monoclinic ZrO2, Pt_Zr, charge +1, spin 1/2, about C1 symmetry, nucleus: Zr with 7 O at 2.04 to 2.34 Å, 2.34 Å from the atom with the most spin by HSE06 (remark: not checked against measurements) => ⁹¹Zr quadrupole coupling constant C_Q -41.6 MHz, EFG asymmetry (V_xx − V_yy)/V_zz 0.55
ordered Hf0.5Zr0.5O2 [Pc], (La_Hf–F_O) defect complex, polar orthorhombic phase, Hf and Zr in alternate (001) planes, charge -1, spin 1/2, on the O site with 1 Hf and 2 Zr at a mean 2.11 Å, about C1 symmetry, nucleus: Zr with 6 O at 2.10 to 2.40 Å and 1 F at 2.16 Å, with the most spin by HSE06 (remark: not checked against measurements) => ⁹¹Zr quadrupole coupling constant C_Q 23.9 MHz, EFG asymmetry (V_xx − V_yy)/V_zz 0.25